{"formula": "CoCuIn3", "sg": "P3m1", "case": "-1% biaxial strain in the (11-20) plane", "xc": "MACE-MPA-0 (machine-learned potential)", "cell volume per atom [Å³ per atom]": 18}